When arsenic incorporated on the titanium sublattice in TiS2 (I41/amd) (substitution level 1/8) is calculated with r2SCAN, the calculated energy gap between occupied and unoccupied states is 0.000 eV.
We ran PBEsol on the Co2IrW(110) surface (Cmcm) (9.1 Å thin film) and found that its density of states within about 0.2 eV of the Fermi energy is 0.886 states/eV per atom, its spin polarization P close to the Fermi level is -6.49 % and its maximum spin magnetic moment on a single atom is 1.025 μB.
We ran PBEsol on Sn3La5Cl (P63/mcm) and found that its density of states within about 0.4 eV of the Fermi energy is 0.848 states/eV per atom.
We ran r2SCAN+rVV10 on AgLaSeTe (R-3m) and found that its CBM effective mass is 0.64 m_0.
We ran r2SCAN on rhodium incorporated on the palladium sublattice in InPd3 (Pm-3m) (substitution level 1/24) and found that its substitution energy is 0.73 eV.
We ran GW (G0W0@r2SCAN) on rhodium incorporated on the germanium sublattice in lithium niobate-type ZnGeO3 (substitution level 1/8) and found that its calculated max. energy gap near EF is 1.648 eV and its calculated energy gap between occupied and unoccupied states is 1.312 eV.
We ran SevenNet-0 (machine-learned potential) on zirconium incorporated on the titanium sublattice (site 4 of 4) in Ti7HfN8 (C2/m) (substitution level 1/21) and found that its substitution energy is 0.42 eV.
We ran SCAN on Al2Ni2TaGe (I4/mmm) (remark: doubtful: it includes the strain energy of another functional's geometry) and found that its E_mix (ref. TaNi2Al3 and TaNi2Ge3, both P4/mmm) is -62.20 meV per atom.
We ran PBEsol+DMFT on a neutral cobalt antisite on the rhodium site in Co3RhN (Pm-3m) (supercell of 40 atoms) and found that its max. long-lived d moment (PM state) is 1.723 μB and its instantaneous d-shell moment (maximum over sites) is 1.914 μB.
When the (100) surface of TiFe2Co5 (I4/mmm) (5.8 Å film) is calculated with PBEsol (remark: doubtful), the WF is 4.80 eV.
When the Au2Ca3Sr4(010) surface (C2/m) (6.2 Å thin film) is calculated with HISS (remark: doubtful: it includes the strain energy of another functional's geometry), the surface energy per unit area is 0.47 J/m^2.
When a neutral Sn-on-Mg antisite in MgSn5 (P-62m) (36-atom cell) is calculated with PBEsol (remark: doubtful), the density of states within about 0.4 eV of the Fermi energy is 0.504 states/eV per atom.